According to rVV10, TiZr2NbSi4 in Pm has a density of states within about 0.2 eV of the Fermi level of 0.451 states/eV per atom.
According to PBE, CsNi2Se2 in I4/mmm has a density of states within about 0.2 eV of the Fermi level of 1.142 states/eV per atom, a spin polarisation near the Fermi level of -16.49 %, a largest spin moment on one atom of 0.475 μB, a Drude plasma energy (mean over directions) of 3.021 eV, a Drude plasma energy (in the basal plane) of 3.573 eV and a Drude plasma energy (along c) of 1.359 eV.